DFT results

[r2SCAN+U] Pb2Mn(HF2)F8 (P-1): formation energy = -2.3 eV/atom